When the (100) surface of ScVGe2 in Pmn21 (5.6 Å film) is calculated with DFT-LDA, the work function is 3.79 eV.
We ran GGA-PBEsol on the (10-10) surface of MnFeTe2 in P-3m1 (14.1 Å film) and found that its work function is 4.66 eV.
We ran DFT-LDA on a (100)-cut slab of Ta1 W1 (thickness of about 8 Å, with substitution of the outermost Ta by Mo) and found that its work function is 3.69 eV.
When the (010) surface of Ni2GeSi in Pmc21 (11.5 Å film) is calculated with GGA-PBE, the work function is 4.37 eV.
When the (1 0 0) surface of marcasite-type ruthenium diarsenide in Pnnm, orthorhombic (5.4 Å thick layer) is calculated with GGA-PBE, the work function is 4.64 eV.
We ran GGA-PBEsol on the (11-20) surface of C2 Mo1 Si1 in R3m, rhombohedral (7.8 Å thick layer) and found that its work function is 4.53 eV.
We ran revPBE on the (1 1 1) surface of L12 AuCu3 (6.5 Å thick layer) and found that its work function is 4.58 eV.
We ran GGA-PBEsol on the (1 0 0) surface of Pt2 Si2 Y1 in P4/nmm, tetragonal (8.4 Å thick layer) and found that its work function is 4.38 eV.
When the (0 1 0) surface of Mo1 Ta1 Zr1 in Cmmm, orthorhombic (6.9 Å thick layer) is calculated with GGA-PBE, the work function is 4.29 eV.
We ran DFT-LDA on a (110)-cut slab of Al1 Ru1 (approximately 8 Å thick) and found that its work function is 4.95 eV.
When the (0 0 1) surface of Fe1 Ni2 in P2/m, monoclinic (12.1 Å thick layer) is calculated with optB88-vdW, the work function is 4.87 eV.
We ran GGA-PBEsol on the (110) surface of HfTiN2 in P4/mmm (4.4 Å film) and found that its work function is 2.66 eV.
We ran GGA-PBEsol on the (1 0 0) surface of RhTe2 (rhodium ditelluride) in Pnnm, orthorhombic (13.5 Å thick layer) and found that its work function is 4.73 eV.
We ran r²SCAN on an isolated sheet of P1 Sb4 Te5 (long dopant–dopant distance) (remark: doubtful) and found that its work function is 5.26 eV.
When the (10-10) surface of N3 V2 Zr1 in P-3m1, trigonal (7.8 Å thick layer) is calculated with r²SCAN, the work function is 4.39 eV.
When the (1 0 0) surface of Nb1 W1 in Cmmm, orthorhombic (11.3 Å thick layer) is calculated with GGA-PBE, the work function is 3.88 eV.